Compound & System & Theory & Remark & Quadrupole coupling constant C_Q of ¹¹⁵In [MHz] & Quadrupole asymmetry parameter η \\
\hline
glassy InGaZnO₄ & In atom (with a share of the trapped electrons; neighbours O at 2.09, 2.12 and 2.19 Å; nearest metal Zn at 2.65 Å; 1.49 Å from the defect) at an O vacancy (charge 0; the missing O was bonded to 1 In and 3 Zn; nearest metals In at 1.5 Å, Zn at 2.0 Å, Zn at 2.1 Å, Zn at 2.2 Å and Ga at 3.9 Å) & LAK on r2SCAN geometries & such values missed their lab check, which had only other elements; a learned potential made the glass & -232 & 0.66 \\